Simulation summary

## magnesium silicon diphosphide [R3̄m, #166], (101̄0) surface plane, 5.1 Å thick layer
PET-OMat-S (machine-learned potential) results
surface energy per unit area: 0.81 J/m2

## TaVO5 [P21/m], (010) surface, 9.3 Å film
HSE06 hybrid DFT results
calculated minimum direct energy gap: 2.640 eV

## ordered Sn₀.₅Ge₁.₅SiN₄ [Pm, #6], neutral Ge vacancy (V(Ge)) (site 2 of 3), 28-atom supercell, referenced to the pure elements
LAK results
remark: doubtful: it includes the strain energy of another functional's geometry
formation enthalpy: 8.58 eV

## InN₃ScY [C2/m, #12]
GGA-PBEsol results
compression modulus: 180 GPa

## AlGaP2 [P-4m2]
PBEsol+D3(BJ) results
enthalpy of mixing ΔH_mix from the F4̄3m end members GaP and AlP: 2.959 meV per atom

## 2H-aluminium nitride, (101̄0) surface plane, 13.5 Å thick layer
DFT-LDA results
surface energy per unit area: 2.49 J/m2

## ordered Sn₀.₅Si₀.₂₅Ge₀.₂₅O₂ [Immm, #71]
MACE-MPA-0 (machine-learned potential) results
compression modulus: 204 GPa

## ordered InP₀.₅Sb₀.₅ [P3m1, #156], S on the Sb site (S(Sb)), 25% S substitution
GGA-PBE results
remark: doubtful
DOS near EF (about ±0.4 eV): 0.200 states/eV per atom

## ordered W₀.₅Mo₀.₅O₃ [Pm, #6], free-standing 2D crystal, 1L nanosheet
rev-vdW-DF2 results
remark: doubtful
electron affinity χ: 7.15 eV

## Si₆Ti₂W [C222, #21], (001) surface plane, 19.4 Å thick layer
r2SCAN meta-GGA results
electron work function: 3.74 eV

## SSeTe₄Zn₆ [C222, #21]
PET-OMAD-S (machine-learned potential) results
Debye temperature from elastic constants: 242.0 K

## CGe₅Si₅Sn [Pm, #6], Sb on the Si site (Sb(Si)) (site 1 of 5), site fraction 1/10
GGA-PBE results
remark: doubtful: it includes the strain energy of another functional's geometry
substitution energy E_sub: -0.35 eV

## Bi₂GeTe₄, neutral Ge-on-Te antisite (Ge(Te)) (next to 6 Bi) in a sheet, supercell of 28 atoms at an in-plane biaxial strain of +3%
GGA-PBE results
z_max − z_min of the atomic positions: 10.83 Å
average outward movement of the atoms coordinating the defect site: -0.189 Å
largest displacement magnitude among host-lattice atoms: 0.251 Å

## In₃P₂Sb [Imm2, #44], (010) surface plane, 12.9 Å thick layer
r2SCAN meta-GGA results
surface energy per unit area: 0.70 J/m2

## MoP₂Ti [Imm2, #44]
r2SCAN meta-GGA results
DOS near EF (about ±0.2 eV): 0.203 states/eV per atom
mean Fermi speed: 2.809 10⁵ m/s

## Ga₂LaO₆Y [R32, #155]
GGA-PBE results
remark: doubtful: the cell and its end members may not have kept one structure
enthalpy of mixing ΔH_mix from the R3̄c end members GaYO₃ and GaLaO₃: 9.272 meV per atom

## GeN₂OSi [P2₁, #4], (100) surface plane, 14.4 Å thick layer
HSEsol results
calculated minimum direct energy gap: 4.601 eV

## ordered W₀.₅Mo₀.₅O₂ [Cm, #8], free-standing 2D crystal, 1L nanosheet
PBE+D3(BJ) results
energy of cleavage: 0.46 J/m2

## GePdPt₃Si₃ [Pm, #6], neutral Pt vacancy (V(Pt)) (next to 1 Ge, 2 Pd, 2 Pt and 5 Si), 32-atom supercell, referenced to the pure elements
r²SCAN+rVV10 results
remark: doubtful: it includes the strain energy of another functional's geometry
formation enthalpy: 2.38 eV

## N₃Ti₂Zr [I4/mmm, #139], neutral Ti-on-Zr antisite (Ti(Zr)), 30-atom supercell, referenced to the pure elements
r2SCAN meta-GGA results
formation enthalpy: -0.14 eV

## ordered In₀.₃₇₅Ga₀.₁₂₅Al₀.₅ [Pm, #6]
PET-OMat-S (machine-learned potential) results
arithmetic mean of the Voigt and Reuss shear moduli: 8.20 GPa
E_VRH: 23.26 GPa
ω_max(Γ) of the simulation cell: 256.6 1/cm

## arsenious sulfide, free-standing 2D crystal
GGA-PBEsol results
mh* (harmonic average over directions): 0.619 m0

## titanium(II) oxide [P6̄m2, #187], (112̄0) surface plane, 7.0 Å thick layer
MACE-MPA-0 (machine-learned potential) results
surface energy per unit area: 1.44 J/m2

## Pb₃SSeTe [P3m1, #156]
r2SCAN meta-GGA results
remark: doubtful: it includes the strain energy of another functional's geometry
ΔHf: -0.62 eV atom⁻¹